First-principles data

## orthorhombic Cl2 Nb1 S4 Tl5 in Amm2
r2SCAN+rVV10 results
DOS effective mass md* of the conduction band: 3.2 m_e
NC (300 K): 1.4e+20 per cm³
CB1–CB2 separation: 0.14 eV
effective hole mass: 0.92 m_e
density-of-states mass md* for holes: 0.87 m_e
effective density of states for holes at T = 300 K: 2e+19 per cm³

## trigonal Ba3 Cr2 Nb1 O9 in P-3m1
r2SCAN+U results
number of electrons in occupied 2p states per O atom: 5.1
occupied O 2p band center relative to the Fermi level: -2.84 eV

## Y3BiSb2 in P-3m1
r2SCAN+rVV10 results
magnitude of the Sb quadrupole coupling constant: 3.43 MHz
highest NQR transition frequency for Sb: 1.03 MHz

## tetragonal Cu1 Pt3 Si4 Zr2 in P-4m2
DFT-r2SCAN results
average net Bader charge per Zr atom: 1.74 e
average net Bader charge per Pt atom: -2.18 e
average net Bader charge per Cu atom: -0.11 e
average net Bader charge per Si atom: 0.79 e